Calculated properties

4H-SiC in P63mc, As on Si's site next to a vacancy of C, on the hexagonal site of Si and the quasi-cubic site of C, net spin 1 μB at charge 0 and 0 μB at charge -1; HSE06; configuration-coordinate difference ΔQ between the q = 0 and q = -1 equilibrium geometries: 2.31 amu^½ Å; largest shift in atomic position between the relaxed 0 and -1 charge states: 0.30 angstrom
InGaZnO4 in P2/m, S on O's site, with its cations ordered, on the O site with 3 In + 1 Zn neighbours at a mean 2.12 Å, net spin 0 μB at charge +4 and 1 μB at charge +3; DD-r2SCAN (remark: it has rearranged away from the named sites; one charge is never the lowest (negative U); an unsure charge correction); configuration-coordinate difference ΔQ between the q = +4 and q = +3 equilibrium geometries: 5.71 amu^½ Å; largest shift in atomic position between the relaxed +4 and +3 charge states: 0.50 angstrom
wurtzite aluminum nitride in P6<sub>3</sub>mc, no. 186, vacancy-Y pair (Vac<sub>Al</sub>–Y<sub>Al</sub>), net spin 1 μB at charge -2 and 0 μB at charge -3, in a metastable form at charge -3; r2SCAN; configuration-coordinate difference ΔQ between the q = -2 and q = -3 equilibrium geometries: 2.06 amu^½ Å; largest shift in atomic position between the relaxed -2 and -3 charge states: 0.30 angstrom
HfZrO4 in Pc, Mg on Hf's site, net spin 0 μB at charge 0 and 1 μB at charge -1; DD-r2SCAN (remark: the same atoms are lower as another defect; one charge is never the lowest (negative U)); configuration-coordinate difference ΔQ between the q = 0 and q = -1 equilibrium geometries: 5.58 amu^½ Å; largest shift in atomic position between the relaxed 0 and -1 charge states: 0.96 angstrom
diamond-cubic Ge in Fd-3m, Se on Ge's site, net spin 0 μB at charge +2 and 1 μB at charge +1; HSE06; configuration-coordinate difference ΔQ between the q = +2 and q = +1 equilibrium geometries: 0.71 amu^½ Å; largest shift in atomic position between the relaxed +2 and +1 charge states: 0.02 angstrom
diamond cubic Si in Fd-3m, interstitial As, net spin 0 μB at charge +1 and 1 μB at charge 0; DD-r2SCAN; configuration-coordinate difference ΔQ between the q = +1 and q = 0 equilibrium geometries: 7.15 amu^½ Å; largest shift in atomic position between the relaxed +1 and 0 charge states: 0.67 angstrom
β-silicon nitride in P6<sub>3</sub>/m, no. 176, Sc at the Si position (Sc<sub>Si</sub>), net spin 1 μB at charge 0 and 0 μB at charge -1; r2SCAN; configuration-coordinate difference ΔQ between the q = 0 and q = -1 equilibrium geometries: 0.79 amu^½ Å; largest shift in atomic position between the relaxed 0 and -1 charge states: 0.08 angstrom
monoclinic HfO2 in P21/c, Cr on Hf's site, net spin 2 μB at charge +2 and 1 μB at charge +1; r2SCAN (remark: the same atoms are lower as another defect; the spin is unsure; one charge would lose its carrier to a band); configuration-coordinate difference ΔQ between the q = +2 and q = +1 equilibrium geometries: 2.55 amu^½ Å; largest shift in atomic position between the relaxed +2 and +1 charge states: 0.15 angstrom
alpha-quartz silicon dioxide in P3<sub>2</sub>21, no. 154, O self-interstitial (O<sub>i</sub>), net spin 1 μB at charge +1 and 0 μB at charge 0, in a metastable form at charge +1; DD-r2SCAN; configuration-coordinate difference ΔQ between the q = +1 and q = 0 equilibrium geometries: 2.94 amu^½ Å; largest shift in atomic position between the relaxed +1 and 0 charge states: 0.35 angstrom
α-aluminum oxide, vacant Al site (Vac<sub>Al</sub>), net spin 3 μB at charge 0 and 2 μB at charge -1; HSE06 (remark: the spin is unsure); configuration-coordinate difference ΔQ between the q = 0 and q = -1 equilibrium geometries: 1.50 amu^½ Å; largest shift in atomic position between the relaxed 0 and -1 charge states: 0.15 angstrom
wurtzite zinc(II) oxide in P6<sub>3</sub>mc, no. 186, Ag at the Zn position (Ag<sub>Zn</sub>), net spin 2 μB at charge +1 and 1 μB at charge 0; HSE06; configuration-coordinate difference ΔQ between the q = +1 and q = 0 equilibrium geometries: 2.08 amu^½ Å; largest shift in atomic position between the relaxed +1 and 0 charge states: 0.14 angstrom
wurtzite gallium(III) nitride in P6<sub>3</sub>mc, no. 186, vacancy-Sc pair (Vac<sub>N</sub>–Sc<sub>Ga</sub>), net spin 1 μB at charge 0 and 2 μB at charge -1; HSE06 (remark: the spin is unsure); configuration-coordinate difference ΔQ between the q = 0 and q = -1 equilibrium geometries: 2.17 amu^½ Å; largest shift in atomic position between the relaxed 0 and -1 charge states: 0.12 angstrom
monoclinic ZrO2 in P21/c, Ru on Zr's site, net spin 1 μB at charge -3 and 0 μB at charge -4, in a metastable form at charge -3; DD-r2SCAN (remark: one charge is never the lowest (negative U)); configuration-coordinate difference ΔQ between the q = -3 and q = -4 equilibrium geometries: 7.85 amu^½ Å; largest shift in atomic position between the relaxed -3 and -4 charge states: 0.96 angstrom
β-gallium(III) oxide in C2/m, no. 12, As at the O position (As<sub>O</sub>), on the O site with 3 Ga neighbours at a mean 1.87 Å, net spin 0 μB at charge +1 and 1 μB at charge 0, in a metastable form at charge 0; HSE06 (remark: one charge is never the lowest (negative U)); configuration-coordinate difference ΔQ between the q = +1 and q = 0 equilibrium geometries: 3.31 amu^½ Å; largest shift in atomic position between the relaxed +1 and 0 charge states: 0.47 angstrom
3C-GaP, Tc on the Ga site, μ_tot(q = 0) = 0 μB, μ_tot(q = -1) = 1 μB; DD-r2SCAN; configuration-coordinate difference ΔQ between the q = 0 and q = -1 equilibrium geometries: 1.92 amu^½ Å; largest shift in atomic position between the relaxed 0 and -1 charge states: 0.14 angstrom
interstitial H near the a-Al<sub>2</sub>O<sub>3</sub>/a-InGaZnO<sub>4</sub> interface, 2.2 Å into the amorphous InGaZnO4 from interface 2, bonded to 1 O at charge +1, bonded to 1 In at charge -1; HSE06 (remark: one site in one model; one charge is only metastable; the glass itself may hold the carrier; this method missed its lab check; includes rebonding); configuration-coordinate difference ΔQ between the +1 and -1 charge states: 25.6 amu^½ Å
zinc-blende SiGe in F-43m, N on Si's site, an ordered alloy, net spin 0 μB at charge +1 and 1 μB at charge 0; r2SCAN; configuration-coordinate difference ΔQ between the q = +1 and q = 0 equilibrium geometries: 0.66 amu^½ Å; largest shift in atomic position between the relaxed +1 and 0 charge states: 0.02 angstrom